Simulation summary

Al₃Hf (I4/mmm, tetragonal), tI8 (D0_22) structure, exact stoichiometry by RPBE + transition-state theory with r2SCAN vibrations (remark: the same calculation in r2SCAN missed its lab check on diffusion in compounds; a lower path may exist) -> Arrhenius activation energy of the c-axis mass-transport diffusion coefficient of Al (not the tracer coefficient) at 300 °C 2.25 eV, lg D of Al parallel to c at 100 °C, mass-transport diffusivity rather than tracer diffusivity, D in cm² s⁻¹ -31.7, lg D of Al parallel to c at 300 °C, mass-transport diffusivity rather than tracer diffusivity, D in cm² s⁻¹ -21.0, lg D of Al parallel to c at 400 °C, mass-transport diffusivity rather than tracer diffusivity, D in cm² s⁻¹ -18.1
an extra Ga atom in amorphous HfO2, charge +2, Fermi level at mid-gap, mean over cells' lowest sites by DFT (r2SCAN) (remark: not checked against measurements; a learned potential made the glass; charge or spin leaves the guest in some cells) -> E_sol vs. bulk Ga 0.54 eV, E_sol vs. isolated Ga atom -2.30 eV
third transition state in the aqueous cleavage of the Si-N bond of Si(NHSiH3)F2-NHSiH3 (a cluster model of silicon nitride) by HF2⁻ with NH4⁺, 3 further explicit waters, etchant at 1 mol/L, its parts already together, associative path; at this point: Si-F forms by ωB97M-V/SMD//B3LYP-D4 -> Wiberg bond order (WBO) of the silicon–nitrogen bond to the leaving group 0.78, IAO charge on the central Si atom 1.92 e, leaving-nitrogen IAO charge -1.17 e, Wiberg bond index of the forming Si–F bond 0.09
reaction MoBr* + H* → Mo* + HBr* on Mo/Si-terminated tetragonal MoSi2(110) by harmonic transition-state theory on optB88-vdW//rev-vdW-DF2 (remark: the same calculation in rev-vdW-DF2 missed its lab check on barriers; a lower path, on which other bonds change too, may exist) -> log10 of the forward rate constant in s⁻¹ at 200 °C, per site at unit coverages -9.5, log10 of the forward rate constant in s⁻¹ at 300 °C, per site at unit coverages -5.6, log10 of the forward rate constant in s⁻¹ at 400 °C, per site at unit coverages -2.9, log₁₀(k_−1/s⁻¹), reverse step, per site with θ = 1 for each reacting adsorbate, T = 300 °C 11.3
sphalerite zinc telluride, oxygen substituting for tellurium, charge state 0, optimized geometry with off-center O, 1E20 defects/cc by r2SCAN + T-matrix and Boltzmann transport (remark: this method missed its lab check) -> 300 K lattice thermal conductivity with phonon MFPs boundary-limited to 20 nm 2.22 W/mK, 300 K lattice thermal conductivity with phonon MFPs boundary-limited to 100 nm 3.85 W/mK, 300 K lattice thermal conductivity with phonon MFPs boundary-limited to 1000 nm 6.15 W/mK
Ga₂O₃ (amorphous), reaction Ga-O + H2 → Ga-H + H-O of one molecule with one Ga-O bond, breaking one 1.79 Å bond, chosen for its low saddle-point energy, between an attacked Ga with 4 O ligands and a leaving O linking 2 Ga at an angle of 103° by rev-vdW-DF2 on r2SCAN+rVV10 geometries (remark: barely checked against measurements; a learned potential made the glass; other bonds change too; probably about 0.2 eV too low, to judge by coupled cluster on molecules; the search is unsure in glasses with a metal; reducing the cations instead may be far more favourable) -> activation energy relative to the molecule's lowest-energy state next to the bond 0.43 eV
Ru(0001), with a quarter layer of O in hcp hollows (2×2), band of the antisymmetric deformation of CH3 bonded to Pt (4 modes per cell) at the reacting site after the step Pt(MeCp)Me3 → Pt(MeCp)Me2* + Me*, 1.0 nm² cell by rev-vdW-DF2 (remark: such values missed their lab check in r2SCAN+rVV10; the product may have lower forms) -> harmonic vibrational frequency (intensity-weighted average) 1401 cm-1
non-crystalline In–Ga–Zn oxide with [In]:[Ga]:[Zn] = 3:1:1, Ga atom (bonded to 4 O at 1.81 to 1.86 Å), defect-free, melt-quenched sample 6 by r2SCAN with semicore states (remark: such values missed their lab check; a learned potential made the glass) -> ⁷¹Ga quadrupolar coupling constant C_Q 17.5 MHz
clean TiN(100) slab, C atom (in CO; bonded to O, and to Ti of the surface) of the adsorbed product of the step CoCp(CO)2 → Co(C5H5)(CO)* + CO*, coverage 0.86 × 10¹⁴ cm⁻² by r2SCAN ΔSCF on r2SCAN+rVV10 geometries (remark: not checked against measurements; the product may have lower forms) -> C 1s binding energy plus the adsorbate-free surface's work function, minus the 1s binding energy of C bonded to O and Co in gas-phase CoCp(CO)2 -4.21 eV, initial-state part of the C 1s shift (relative to C bonded to O and Co in gaseous CoCp(CO)2, after adding the adsorbate-free surface's work function) -0.62 eV, final-state (screening) part of the C 1s shift (relative to C bonded to O and Co in gaseous CoCp(CO)2, after adding the adsorbate-free surface's work function) -3.59 eV
Ge(111) with every top Ge atom bearing a single Br, etch step (*Ge)3GeBr + H2O(g) → (*Ge)3Ge(OH) + HBr(g) (H2O replacing Br), lateral cell area of 1.25 nm² by ωB97M-V//r2SCAN+rVV10 with a CCSD(T) cluster correction (remark: r2SCAN+rVV10 missed its lab check on barriers) -> Ea from the adsorbed state 1.47 eV, TS energy relative to separated reactants 1.33 eV, reverse barrier from the adsorbed products 0.90 eV, effective barrier including desorption, defined as the largest rise from any state to a later state 1.47 eV
α-Al2O3 (R-3c), Ge on Al's site next to Mg on Al's site, in its lowest form at each charge by DFT (r2SCAN) (remark: not checked against measurements) -> defect relaxation volume for q = 0 5.3 Å3, slope of the defect formation energy versus biaxial strain in the (001) plane (tensile positive) for charge state 0 -145 meV/%, slope of defect formation energy vs. axial tensile strain, uniaxial stress in the [100] direction, q = 0 -51 meV/%
intermediate of the gas-phase abstraction WO2Cl2 + GeH3 → WO2Cl + GeH3Cl, doublet, with both the old and the new bonds, off the path by ωB97M-V//ωB97X-D3(BJ) (remark: not checked against measurements; strong spin-orbit coupling is left out) -> enthalpy change from the free reactants at 298 K -28.1 kJ/mol
amorphous Al2O3 between Pt(111) electrodes, O atom (bonded to 3 Al at 1.78 to 1.84 Å; 4.8 Å into the amorphous Al2O3 from the electrode's outer plane) in a stack by PBEsol ΔSCF on r2SCAN geometries (remark: atoms' shifts narrowly missed their lab check; one small model of the interface; the shift's zero is unsure by a few tenths of an eV) -> O 1s XPS chemical shift referenced to the average binding energy of amorphous Al₂O₃ sites 3 to 5.5 Å from the metal 0.20 eV, initial-state O 1s CLS relative to the average line 3 to 5.5 Å into the amorphous Al₂O₃ from the metal 0.05 eV, ΔBE(O 1s) from final-state screening (vs. a-Al₂O₃ average at 3–5.5 Å from the metal) 0.15 eV
Co/Si-terminated CoSi₂(110) with one outermost Co atom replaced by H, H off-centre in the vacancy, vacancy formation energy included by BEEF-vdW on rescaled rev-vdW-DF2 geometries (remark: the same calculation in rev-vdW-DF2 missed its lab check on pure metals) -> E_f(H_Co) with μ_H = ½ E(H₂, g) and μ_Co from ferromagnetic bulk Co 1.15 eV, impurity segregation energy, E(this site) − E(same site type 3.8 Å deep) -1.36 eV
Ni-adatom defect on free-standing monolayer GeS in the puckered phase by rev-vdW-DF2 -> favoured charge state q for EF in the middle of the gap 0.00 e
β-Si₃N₄ (0001) surface without adsorbates, N atom (bonded to 2 C and Hf, and to Si of the surface; one of 3 alike) of intact adsorbed Hf(NEtMe)4, coverage 0.67 × 10¹⁴ cm⁻² by r2SCAN+rVV10 (remark: the surface is metastable, as it has a lower form; partly dissociated, with a bond stretched by over 18%) -> minimum N–C bond length 1.49 Å, max. N-C bond distance 1.50 Å, internuclear distance of the nitrogen-hafnium bond 2.50 Å, bond length between adsorbate N and surface Si 1.82 Å, height relative to the topmost heavy atom of the surface before adsorption 1.4 Å
regular Al–O bond near the Al₂O₃/As-terminated In₀.₅Ga₀.₅As(001) interface, 1.0 Å into the amorphous Al2O3 from interface 1, the upper As-terminated (001) face of In0.5Ga0.5As against Al2O3, total charge 0, reaction: Al-O + HCl → Al-Cl + H-O by RPBE (remark: one path at one site in one model; the bonds that change differ from those named; an end point may not be fully relaxed; not checked against measurements) -> energy of the reaction-path end point relative to the neutral site and HCl at infinite separation 0.88 eV
non-crystalline In–Ga–Zn oxide with [In]:[Ga]:[Zn] = 5:1:3, Zn atom (bonded to 4 O; 2.91 Å from the defect) at an O vacancy with one H 3.7 Å away (charge +1; as H on metal; the missing O was bonded to 3 In and 1 Zn; the metals nearest to the vacant site are Zn at 1.6 Å, In at 2.1 Å, In at 2.6 Å, Zn at 3.0 Å and In at 3.0 Å) by DFT (r2SCAN) (remark: such values missed their lab check; a learned potential made the glass) -> zinc-67 quadrupolar coupling C_Q -19.4 MHz, ηQ 0.48
polar Pca2₁ phase of HfO₂ with 3.12 cat.% Sr and 6.25 cat.% Nb, fully relaxed, single Hf₂₉Nb₂SrO₆₄ SQS by DFT-LDA (remark: not checked against measurements) -> a 5.191 Å, lattice constant b 4.986 Å, lattice parameter c 5.008 Å
P42/nmc tetragonal Hf₀.₅Zr₀.₅O₂, Na on 6.25% of cation sites, compensating O vacancies on 4.69% of O sites, fully relaxed, single Hf₁₅Zr₁₅Na₂O₆₁ SQS by DFT (PBEsol) (remark: not checked against measurements; the tetragonal cell is distorted, and is tetragonal only on average) -> ε∞ (mean) 5.16
unmodified AlN (101̄0) surface, ordered monolayer of the phosphonic acid C6H7O3P (R-PO(OH)2 → RPO3H* + H*, R = phenyl, H* on a surface anion) by optB88-vdW on rev-vdW-DF2 geometries (remark: this kind of calculation missed its lab check; at one density or more, protons moved, so the layer isn't quite the equation's product; at one density or more, the molecules pull a cation off the surface, and may etch it) -> energetically most favorable coverage on a per-molecule basis (out of 2.59, 3.24 and 4.32) 3.24 molecules/nm²
SiO₂ (amorphous, 4.1 surface OH per nm²), C atom (in C6H18N3Ta; bonded to 3 H and N; one of 6 alike) of the adsorbed product of the step O-H* + O-Ta(NMe2)4* → (O)2Ta(NMe2)3* + HNMe2 (earlier: Ta(NMe2)5 binds at O-H and loses NMe2 as HNMe2), coverage 0.69 × 10¹⁴ cm⁻² by r2SCAN ΔSCF on r2SCAN+rVV10 geometries (remark: not checked against measurements; one small patch, and a learned potential made the glass; the surface is metastable, as it has a lower form; the product may have lower forms) -> ΔEb C 1s relative to C bonded to 3 H and N in PDMAT vapor 0.24 eV, initial-state part of the C 1s shift (relative to C bonded to 3 H and N in gaseous Ta(NMe2)5) 0.69 eV, final-state (screening) part of the C 1s shift (relative to C bonded to 3 H and N in gaseous Ta(NMe2)5) -0.45 eV
MgZnO₂ (Pmc2₁, orthorhombic), cerium substituting for magnesium, ordered phase of the alloy by hybrid DFT (HSE06) -> nearest-neighbour distance dNN of Ce (neighbour: O), charge +2 2.08 Å, Ce displacement from the ideal lattice site, charge state +2 0.14 Å, nearest-neighbour distance dNN of Ce (neighbour: O), charge +1 2.22 Å, Ce displacement from the ideal lattice site, charge state +1 0.07 Å
Pca2₁ ZrO₂ with 12.5% Sc on cation sites, compensated by vacancies on 3.12% of O sites, film orientation (111), biaxial strain 0%, alloy model: one Zr₂₈Sc₄O₆₂ SQS, domain state: single, tensor axes: 1 = long axis, 3 = P direction from the fluorite reference by DFT (r2SCAN) (remark: not checked against measurements; the polar phase is strongly distorted) -> elastic stiffness constant C44 64 GPa, elastic stiffness constant C55 53 GPa, elastic stiffness constant C66 83 GPa
Cl substituting for Ni at the coincidence interface of Si-terminated NiSi2(111) with O-terminated α-quartz SiO2(0001), solute coverage 1 atom per 0.88 nm², 7:4 coincidence cell, 19.1° rotation, SiO₂ strained 2.4% and 2.4% by DFT (PBEsol) (remark: the same calculation in r2SCAN missed its lab check; an idealized interface, with no sites tried inside the SiO2; the partner has distorted; a lower, rearranged form isn't counted; the conductor would break within itself first; the bare oxygen-rich face may have a lower form) -> ΔW_sep per solute atom (Rice-Wang), solute on the NiSi₂ fracture surface, negative for embrittlement -1.13 eV
gas-phase dissociation Sc(OH)(OEt)2 → Sc(OEt)2 + OH by PBE0-D3(BJ)//ωB97X-D3(BJ) (remark: not checked against measurements) -> dissociation energy at 0 K 5.21 eV
TiC (Fm-3m), Os migration by the vacancy mechanism, on C's site, paired with a vacancy of C, rich limits set by the pure elements or spontaneous vacancies, ignoring other compounds by DFT (r2SCAN) (remark: this method missed its lab check; an upper bound; diffusion in real samples may be far faster) -> Q with thermal equilibrium vacancies (Ti-rich limit) 1.21 eV, Q with thermal equilibrium vacancies (C-rich limit) 2.00 eV
bulk AlSb (F-43m) in which 3.12% of the aluminum sites are occupied by cadmium (impurity density 5.4×10²⁰ cm⁻³), periodic dopant array, charge state q = 0, cell fixed to the undoped r2SCAN+rVV10 lattice, no SOC by DFT (r2SCAN) (remark: not checked against measurements) -> distance of EF below the VB edge (undoped host, equal number of holes, jellium countercharge) 0.174 eV
Li at an Nb site in a-Ni₆₀Nb₄₀, site average by DFT (r2SCAN) (remark: this method missed its lab check; a learned potential made the glass; only 2 sites gave a value; sites were chosen for an easy hop of the host's atom) -> relative activation energy for vacancy hopping vs Nb (barrier difference less binding) -0.47 eV
β-ZrF4(100), ligand transfer F* + SiCl4 → Cl* + SiFCl3, which hands Cl to a top Zr atom (originally bonded to 6 F; already with 2 Cl in place of as many F), 1.54 nm² cell by r2SCAN+rVV10 -> ZPE(TS) − ZPE(adsorbed state) -0.01 eV, change in zero-point energy from the separated reactants to the transition state 0.01 eV, zero-point correction to the adsorption energy before reaction 0.02 eV
amorphous Ga-Zn oxide (Ga:Zn = 1:2), Ga atom (bonded to 4 O at 1.78 to 1.89 Å), defect-free, quenched sample 5 by LAK on r2SCAN geometries (remark: such values missed their lab check; a learned potential made the glass) -> ⁷¹Ga quadrupolar coupling constant C_Q 25.7 MHz
AuAl₂ (purple plague) (Fm3̄m, cubic), bound S–vacancy pair, with the vacancy on the Au site,, S adjacent to 8 Al, relative to the defect-free crystal and gas-phase S₂, pure Au as reservoir for the removed Au by DFT (r2SCAN) (remark: not checked against measurements) -> energy of solution ΔE_sol (ZPE not included) 0.75 eV, E_sol (with ZPE) 0.75 eV